orthorhombic LiSbS2 (space group Fdd2, no. 43) | HSE | calculated band-gap energy: 0.87 eV
cubic BiScKr2F6 (space group Fm-3m, no. 225) | an optimally tuned hybrid (PBE-based) | tuned SR EXX fraction: 60.0 % | spread of the WF selected for tuning: 1.27 Å²
zinc-blende HgSe (space group F-43m), temperature: 300, doping: 20 | a constant relaxation time in r2SCAN with spin-orbit coupling | n-type Seebeck coefficient S (CRTA, n = 10²⁰ cm⁻³, T = 300 K): -24 uV/K | CRTA Seebeck coefficient α at a p-type carrier density of 10²⁰ cm⁻³ and 300 K: 117 uV/K
monoclinic Tl2MoO4 (space group C2, no. 5) | DD-r2SCANH with spin-orbit coupling | difference between the lowest direct and fundamental band gaps (E_dir − Eg) in DD-r2SCANH: 0.22 eV
cubic InS (space group Fm-3m, no. 225) | GGA-PBEsol | net magnetic moment μ: 0.00 μB per atom
orthorhombic Os2AlSi (space group Pmma, no. 51) | time-dependent LDA | main EELS peak energy (TDDFT): 24.8 eV
monoclinic CH2ClF (space group P21, no. 4) | HSE | calculated band-gap energy: 7.70 eV
monoclinic KSc(SO4)2 (space group C2/m, no. 12) | r2SCAN, of the electrons alone, at long wavelengths | refractive index: 1.582 | optical birefringence: 0.056 [experiment: KSc(SO4)2 (phase not stated): refractive index 1.528 (single crystal, at 589 nm, in the basal plane, crystals regarded as uniaxial positive)]
orthorhombic K2TiS3 (space group Cmcm, no. 63) | r2SCAN+rVV10 | atomic volume: 25.9 Å3/atom
tetragonal Li2MgGeO4 (space group P4122, no. 91) | r²SCAN | static εr: 15.2
orthorhombic KBiO3 (space group Cmcm, no. 63) | r²SCAN | atomic volume: 15.2 Å3/atom
tetragonal BaMg2F6 (space group P4/mmm, no. 123) | HSE | calculated band-gap energy: 9.64 eV
rhombohedral MoC (space group R3m, no. 160) | r²SCAN | formation enthalpy: 0.00 eV atom⁻¹ [experiment: MoC (simple hexagonal, P-6m2): formation enthalpy -8.4 kJ/mol (298 K)]
tetragonal SrNi3Cd5 (space group I4mm, no. 107) | r²SCAN | formation enthalpy: -0.04 eV atom⁻¹
KMnBi (space group P4/nmm) | HSE | calculated minimum direct band gap: 1.20 eV
Rb2BaBeI6 (space group Cmc21) | r²SCAN | calculated band-gap energy: 4.33 eV